{"compound": "pristine (100) surface of TiN", "system": "reaction MoO2Cl2 → MoO2Cl* + Cl* at a full inhibitor layer of aniline (bound by aniline → C6H6N* + ½ H2; 4.5 per nm²), less one molecule per cell,, 1.78 nm² slab cell, gas phase at 10 Pa", "method": "transition-state theory on rev-vdW-DF2//r²SCAN+rVV10", "remark": "not checked against measurements; the product can fall back, so it assumes a further step that takes 1 s; with estimated vibrations", "log10 of the net rate per site in s⁻¹, ignoring competing reactions (250 °C)": -6.4, "log10 of the net rate per site in s⁻¹, ignoring competing reactions (400 °C)": -4.8, "log10 of the net rate per site in s⁻¹, ignoring competing reactions (550 °C)": -3.7}
{"compound": "SiOCH model surface of methylated a-SiO2 (2.8 Si-CH3/nm², 1.4 OH/nm²)", "system": "reaction [CHO2]* + Ru(EtCp)2 → EtCp* + [CHO2]Ru(EtCp) (Ru(EtCp)2 = bis(ethylcyclopentadienyl)ruthenium) at a full inhibitor layer of HCOOH (bound by HCOOH + OH* → CHO2* + H2O; 1.4 per nm²), less one molecule per cell,, 1.45 nm² slab cell, gas phase at 10 Pa", "method": "transition-state theory on r²SCAN+rVV10", "remark": "not checked against measurements; from a constrained structure, not a true saddle; one patch of a glass that a learned potential made; the slab may have a lower form; with estimated vibrations", "log10 of the net rate per site in s⁻¹, ignoring competing reactions (150 °C)": -35.6, "log10 of the net rate per site in s⁻¹, ignoring competing reactions (250 °C)": -29.1, "log10 of the net rate per site in s⁻¹, ignoring competing reactions (350 °C)": -24.6}
{"compound": "amorphous Si2N2O surface terminated with 1.7 NH2, 3.4 OH and 3.4 NH groups per nm²", "system": "reaction O-H* + HfCl4 → O-HfCl3* + HCl, 1.18 nm² slab cell, gas phase at 10 Pa", "method": "transition-state theory on optB88-vdW//r²SCAN+rVV10", "remark": "r2SCAN+rVV10 missed its lab check on sticking probabilities; includes a surface proton's move; its edge-sharing tetrahedra may be unusually reactive; one patch of a glass that a learned potential made; the adsorbed by-product has given its proton to another atom; the saddle may be that of another motion; the slab has a lower form", "log10 of the net rate per site in s⁻¹, ignoring competing reactions (150 °C)": 0.9, "log10 of the net rate per site in s⁻¹, ignoring competing reactions (250 °C)": 3.5, "log10 of the net rate per site in s⁻¹, ignoring competing reactions (350 °C)": 4.0, "log10 of the net rate per site in s⁻¹, ignoring competing reactions (450 °C)": 4.0}
{"compound": "amorphous Al2O3 with 7.2 OH/nm²", "system": "reaction [C6H6N]* + Mo(CO)6 → [C6H6N]Mo(CO)5* + CO at a full inhibitor layer of aniline (bound by aniline + OH* → C6H6N* + H2O; 4.5 per nm²), 1.11 nm² slab cell, gas phase at 10 Pa", "method": "transition-state theory on HSE06-D3(BJ)//r²SCAN+rVV10", "remark": "not checked against measurements; from a constrained structure, not a true saddle; one patch of a glass that a learned potential made; the final products' energy is unknown; the slab has a lower form; with estimated vibrations", "log10 of the net rate per site in s⁻¹, ignoring competing reactions (150 °C)": -73.1, "log10 of the net rate per site in s⁻¹, ignoring competing reactions (250 °C)": -59.2, "log10 of the net rate per site in s⁻¹, ignoring competing reactions (350 °C)": -49.7}
{"compound": "bare W(110) surface", "system": "reaction Hf(NMe2)4 → C8H23HfN4* + H* (by C-H scission; Hf(NMe2)4 = tetrakis(dimethylamido)hafnium) at a full inhibitor layer of p-toluidine (bound by toluidine → C7H8N* + ½ H2; 2.0 per nm²), less one molecule per cell,, 1.48 nm² slab cell, gas phase at 10 Pa", "method": "transition-state theory on rev-vdW-DF2//r²SCAN+rVV10", "remark": "not checked against measurements; assumes that the H is carried off; with estimated vibrations", "log10 of the net rate per site in s⁻¹, ignoring competing reactions (150 °C)": -0.7, "log10 of the net rate per site in s⁻¹, ignoring competing reactions (250 °C)": -1.8, "log10 of the net rate per site in s⁻¹, ignoring competing reactions (350 °C)": -2.6}
{"compound": "amorphous Si3N4 with 4.3 NH2 and 4.3 NH per 100 Å² of surface", "system": "reaction N-H* + HfCl4 → N-HfCl3* + HCl at a full inhibitor layer of acetic acid (bound by AcOH + NH2* → C2H3O2* + NH3; 4.3 per nm²), 1.16 nm² slab cell, gas phase at 10 Pa", "method": "transition-state theory on optB88-vdW//r²SCAN+rVV10", "remark": "not checked against measurements; its edge-sharing tetrahedra may be unusually reactive; one patch of a glass that a learned potential made; the slab has a lower form; with estimated vibrations", "log10 of the net rate per site in s⁻¹, ignoring competing reactions (150 °C)": -11.8, "log10 of the net rate per site in s⁻¹, ignoring competing reactions (250 °C)": -7.0, "log10 of the net rate per site in s⁻¹, ignoring competing reactions (350 °C)": -3.9}
{"compound": "pristine Ge(100) with tilted dimers in a p(2×2) arrangement", "system": "reaction BCl3 → BCl2* + Cl*, 1.28 nm² slab cell, gas phase at 10 Pa", "method": "transition-state theory on r²SCAN+rVV10", "remark": "this method missed its lab check on sticking probabilities; a by-product's leaving isn't counted; a lower path may exist; no saddle was found; the adsorbed molecule has a nearly broken bond; the product can fall back, so it assumes a further step that takes 1 s", "log10 of the net rate per site in s⁻¹, ignoring competing reactions (150 °C)": 3.1, "log10 of the net rate per site in s⁻¹, ignoring competing reactions (250 °C)": 0.3, "log10 of the net rate per site in s⁻¹, ignoring competing reactions (350 °C)": -1.6, "log10 of the net rate per site in s⁻¹, ignoring competing reactions (450 °C)": -3.0}
{"compound": "bare Ru(0001)", "system": "reaction Hf(OtBu)4 → Hf(OtBu)3* + OtBu* (Hf(OtBu)4 = tetrakis(tert-butoxo)hafnium), 1.57 nm² cell, gas at 10 Pa", "method": "transition-state theory on rev-vdW-DF2//r²SCAN+rVV10", "remark": "this method missed its lab check on sticking probabilities; a lower path may exist; crowded by its periodic images; the saddle may be that of another motion", "log10 of the net rate per site in s⁻¹, ignoring competing reactions (150 °C)": 4.1, "log10 of the net rate per site in s⁻¹, ignoring competing reactions (250 °C)": 3.9, "log10 of the net rate per site in s⁻¹, ignoring competing reactions (350 °C)": 2.8, "log10 of the net rate per site in s⁻¹, ignoring competing reactions (450 °C)": 0.1}
{"compound": "bare Mo(110) surface", "system": "reaction [CH2O]* + HfCl4 → Cl* + [CH2O]HfCl3* at a full inhibitor layer of trimethoxy(propyl)silane (bound by Si(nPr)(OMe)3 → SiC5H13O2* + CH2O* + ½ H2; 2.0 per nm²), 1.54 nm² slab cell, gas phase at 10 Pa", "method": "transition-state theory on r²SCAN+rVV10", "remark": "not checked against measurements; the product can fall back, so it assumes a further step that takes 1 s; with estimated vibrations", "log10 of the net rate per site in s⁻¹, ignoring competing reactions (150 °C)": -5.2, "log10 of the net rate per site in s⁻¹, ignoring competing reactions (250 °C)": -5.7, "log10 of the net rate per site in s⁻¹, ignoring competing reactions (350 °C)": -6.9}
{"compound": "amorphous HfO2 with 6.7 OH/nm²", "system": "reaction Ru(tmm)(CO)3 → Ru(tmm)(CO)2* + CO (Ru(tmm)(CO)3 = tricarbonyl(trimethylenemethane)ruthenium) at a full inhibitor layer of butanethiol (bound by BuSH + OH* → C4H9S* + H2O; 3.3 per nm²), 1.19 nm² slab cell, gas phase at 10 Pa", "method": "transition-state theory on r²SCAN+rVV10", "remark": "not checked against measurements; a structure isn't fully relaxed; from a constrained structure, not a true saddle; one patch of a glass that a learned potential made; the final products' energy is unknown; with estimated vibrations", "log10 of the net rate per site in s⁻¹, ignoring competing reactions (150 °C)": -38.5, "log10 of the net rate per site in s⁻¹, ignoring competing reactions (250 °C)": -31.3, "log10 of the net rate per site in s⁻¹, ignoring competing reactions (350 °C)": -26.3}
{"compound": "bare Cu(111) surface", "system": "reaction HfCp(NMe2)3 → C11H22HfN3* + H* (by C-H scission; HfCp(NMe2)3 = (cyclopentadienyl)tris(dimethylamido)hafnium) at a full inhibitor layer of acetic acid (bound by AcOH → C2H3O2* + ½ H2; 6.7 per nm²), less one molecule per cell,, 1.48 nm² slab cell, gas phase at 10 Pa", "method": "transition-state theory on optB88-vdW//r²SCAN+rVV10", "remark": "not checked against measurements; a product has no bond to the surface, and might desorb; an unconfirmed saddle; assumes that the H is carried off; with estimated vibrations", "log10 of the net rate per site in s⁻¹, ignoring competing reactions (150 °C)": -6.3, "log10 of the net rate per site in s⁻¹, ignoring competing reactions (250 °C)": -5.6, "log10 of the net rate per site in s⁻¹, ignoring competing reactions (350 °C)": -5.1}
{"compound": "hydroxylated monoclinic ZrO2(-111) facet bearing 4.5 bridging OH groups per square nanometer", "system": "reaction C6H11O* + H2O → C6H12O + OH* at a full inhibitor layer of 3-hexyne (bound by hexyne + H* → C6H11*; 3.0 per nm²), 1.33 nm² slab cell, gas phase at 10 Pa", "method": "transition-state theory on rev-vdW-DF2//r²SCAN+rVV10", "remark": "r2SCAN+rVV10 missed its lab check on layers' densities and losses; the top comes before the co-reactant splits", "log10 of the net rate per site in s⁻¹, ignoring competing reactions (150 °C)": -5.1, "log10 of the net rate per site in s⁻¹, ignoring competing reactions (250 °C)": -3.8, "log10 of the net rate per site in s⁻¹, ignoring competing reactions (350 °C)": -3.1, "log10 of the net rate per site in s⁻¹, ignoring competing reactions (450 °C)": -2.6}
{"compound": "Cu2O(100) with 5.6×10¹⁴ cm⁻² bridging OH (copper native oxide model)", "system": "reaction [C4H9S]* + Ru(tmm)(CO)3 → [C4H9S]Ru(tmm)(CO)2* + CO (Ru(tmm)(CO)3 = tricarbonyl(trimethylenemethane)ruthenium) at a full inhibitor layer of butanethiol (bound by BuSH + OH* → C4H9S* + H2O; 5.6 per nm²), 1.43 nm² slab cell, gas phase at 10 Pa", "method": "transition-state theory on rev-vdW-DF2//r²SCAN+rVV10", "remark": "not checked against measurements; from a constrained structure, not a true saddle; the final products' energy is unknown; with estimated vibrations", "log10 of the net rate per site in s⁻¹, ignoring competing reactions (150 °C)": -75.0, "log10 of the net rate per site in s⁻¹, ignoring competing reactions (250 °C)": -60.8, "log10 of the net rate per site in s⁻¹, ignoring competing reactions (350 °C)": -51.1}
{"compound": "amorphous Ta2O5 with 4.7 OH/nm²", "system": "reaction AcOH → OAc* + H* (by O-H scission; AcOH = acetic acid), 1.27 nm² slab cell, gas phase at 10 Pa", "method": "transition-state theory on rev-vdW-DF2//r²SCAN+rVV10", "remark": "this method missed its lab check on sticking probabilities; one patch of a glass that a learned potential made; the product can fall back, so it assumes a further step that takes 1 s; the slab has a lower form; with estimated vibrations", "log10 of the net rate per site in s⁻¹, ignoring competing reactions (150 °C)": -3.8, "log10 of the net rate per site in s⁻¹, ignoring competing reactions (250 °C)": -3.8, "log10 of the net rate per site in s⁻¹, ignoring competing reactions (350 °C)": -5.4, "log10 of the net rate per site in s⁻¹, ignoring competing reactions (450 °C)": -6.7}
{"compound": "native oxide of tungsten, modeled as amorphous WO3 with 4.1 OH per nm²", "system": "reaction [C2H3O2]* + HfCl4 → Cl* + [C2H3O2]HfCl3 at a full inhibitor layer of acetic acid (bound by AcOH + OH* → C2H3O2* + H2O; 3.4 per nm²), less one molecule per cell,, 1.46 nm² slab cell, gas phase at 10 Pa", "method": "transition-state theory on optB88-vdW//r²SCAN+rVV10", "remark": "not checked against measurements; a structure isn't fully relaxed; from a constrained structure, not a true saddle; in the adsorbed product the ligand only bridges to the surface; one patch of a glass that a learned potential made; with estimated vibrations", "log10 of the net rate per site in s⁻¹, ignoring competing reactions (150 °C)": -1.9, "log10 of the net rate per site in s⁻¹, ignoring competing reactions (250 °C)": 0.6, "log10 of the net rate per site in s⁻¹, ignoring competing reactions (350 °C)": 0.8}
{"compound": "amorphous TiO2 with 4.1 OH/nm²", "system": "reaction MoCl5 → MoCl4* + Cl* at a full inhibitor layer of 3-hexyne (bound by hexyne + H* → C6H11*; 2.7 per nm²), 1.46 nm² slab cell, gas phase at 10 Pa", "method": "transition-state theory on optB88-vdW//r²SCAN+rVV10", "remark": "not checked against measurements; from a constrained structure, not a true saddle; one patch of a glass that a learned potential made; the product can fall back, so it assumes a further step that takes 1 s; with estimated vibrations", "log10 of the net rate per site in s⁻¹, ignoring competing reactions (250 °C)": -6.9, "log10 of the net rate per site in s⁻¹, ignoring competing reactions (400 °C)": -8.5, "log10 of the net rate per site in s⁻¹, ignoring competing reactions (550 °C)": -9.5}
{"compound": "H-terminated Si(100)-(2×1), one H per surface dimer atom", "system": "reaction Si-H* + Ge2H6 → Si-GeH3* + GeH4, 1.18 nm² slab cell, gas phase at 10 Pa", "method": "transition-state theory on optB88-vdW//r²SCAN+rVV10", "remark": "r2SCAN+rVV10 missed its lab check on sticking probabilities; an upper limit; with estimated vibrations", "log10 of the net rate per site in s⁻¹, ignoring competing reactions (150 °C)": -20.4, "log10 of the net rate per site in s⁻¹, ignoring competing reactions (250 °C)": -16.4, "log10 of the net rate per site in s⁻¹, ignoring competing reactions (350 °C)": -13.6, "log10 of the net rate per site in s⁻¹, ignoring competing reactions (450 °C)": -11.5}